HgLiKF6 (P312, trigonal), neutral He at an interstitial site, 27-atom host supercell, chemical potentials taken from the elemental phases
functional: PBEsol
defect formation energy: 0.17 eV

Cu2NiBa (R3m, rhombohedral), neutral vacancy on the Ni sublattice, 32-atom host supercell, chemical potentials taken from the elemental phases
functional: r2SCAN
defect formation energy: 0.60 eV

SnZnNb4C2 (P-6m2, hexagonal), neutral vacancy on the C sublattice, 32-atom host supercell, chemical potentials taken from the elemental phases
functional: optPBE-vdW
remark: doubtful: it includes the strain energy of another functional's geometry
defect formation energy: 2.57 eV

LaAgAl4Ge2 (R-3m), neutral Ge vacancy, 32-atom cell, from the pure elements
functional: HSE06
remark: doubtful: it includes the strain energy of another functional's geometry
defect formation energy: 1.90 eV